Calculated properties

Formula	System	Method	Remark	Maximum attractive force on the departing Si₂Br₅ [eV/Å]	Height gain of the Si₂Br₅ at peak restoring force [angstrom]	Ejection angle from the surface normal as the Si₂Br₅ clears the surface [°]	E_∥ of Si₂Br₅ as it clears the surface [eV]	Internal kinetic energy of Si₂Br₅ at the moment of escape [eV]	Slab kinetic energy as Si₂Br₅ clears the surface [eV]
Br-modified Si(100) (13.5 Br atoms/nm² added to the clean p(2×2) buckled-dimer surface)	recoil ejection of Si2Br5 from the surface, single trajectory, recoil energy 1.925 eV, whole Si₂Br₅ group kicked along the outward surface normal, 1 Si–Si bond to the surface, group's Si atom 3.48 Å below the topmost atom, 1.18 nm² cell, 0 K	r²SCAN molecular dynamics	may be off, as the trajectory didn't conserve energy well	1.80	0.910	32	0.02	0.04	0.14